Simulation summary

hexagonal Ca$_3$Mg$_4$ in P6$_3$/m, (10-10)-oriented surface, film thickness 8.1 Å by r²SCAN → density of states within about 0.2 eV of the Fermi level 0.812 states/eV per atom
rhombohedral Co$_4$NiCu$_2$ in R3m by PBEsol → lowest optical phonon at the zone centre (negative if imaginary) 63.64 cm⁻¹
monoclinic HfPt$_3$S$_8$ in C2/m, 2D sheet, layer number N = 1 by HSE06+D3 → cleavage energy 0.27 J/m2
rhombohedral NaBe$_4$As$_3$ in R-3m, $\mathrm{V_{Be}}$[0] (4-fold site), 32-site supercell, all Δμ = 0 relative to the elemental phases by r²SCAN (remark: doubtful) → defect formation energy 0.37 eV
MoP in P3m1 by HSE06 → density of states within about 0.4 eV of the Fermi level 0.319 states/eV per atom
monoclinic TiCr$_3$C$_2$N$_2$ in C2/m by HSEsol → density of states within about 0.4 eV of the Fermi level 0.217 states/eV per atom
trigonal AgMnSe$_2$ in P-3m1, (10-10)-oriented surface, film thickness 6.5 Å by r2SCAN+rVV10 → density of states within about 0.2 eV of the Fermi level 0.346 states/eV per atom, spin polarisation near the Fermi level 99.54 %, largest spin moment on one atom 4.110 μB
tetragonal SrLaAs$_2$O$_8$ in I-4, $\mathrm{Pb_{As}}$ (site 1 of 2), sublattice concentration 1/4 by OFR2 → density of states within about 0.4 eV of the Fermi level 0.847 states/eV per atom
cubic MgTi$_2$O$_4$, $\mathrm{Ni_{Ti}}$, x_Ni = 12.5% by r²SCAN → lattice constant a 8.468 Å, mean distance from the doped site to its 6 nearest neighbours 2.082 Å, change in volume per atom 0.461 %
orthorhombic BaPbSr$_2$Hf$_2$S$_8$ in Amm2 by r2SCAN+SOC (remark: doubtful) → mean electron mass 0.27 m_e
Be12Au in I4/mmm, Cd substituting for Au, 1 in 4 by r²SCAN → density of states within about 0.4 eV of the Fermi level 0.240 states/eV per atom
monoclinic Na$_2$Al$_2$SSe$_3$ in C2, $\mathrm{O_{i}}$[0], 48-site supercell, all Δμ = 0 relative to the elemental phases by PBEsol → defect formation energy -1.47 eV
Ca$_2$CuFeO$_3$S, (100)-cut slab, ~8 Å thick by r²SCAN (remark: doubtful: the cell isn't fully relaxed) → density of states within about 0.2 eV of the Fermi level 0.142 states/eV per atom, spin polarisation near the Fermi level -13.58 %, largest spin moment on one atom 3.757 μB
trigonal Y$_3$PTe$_2$ in P-3m1, (10-10)-oriented surface, film thickness 10.7 Å by r²SCAN → mean distance to the nearest neighbour 2.873 Å, distance between the film's outermost nuclei 9.989 Å, shortest distance between two atoms 2.710 Å
Sc3NiGa3Si2 in P31m, neutral Ga vacancy, 27-atom cell by LDA → density of states within about 0.4 eV of the Fermi level 0.440 states/eV per atom
scheelite-type BaMoO$_4$ in I4$_1$/a, $\mathrm{W_{Mo}}$, sublattice concentration 1/4 by r2SCAN+rVV10 (remark: doubtful: it includes the strain energy of another functional's geometry) → substitution energy -0.27 eV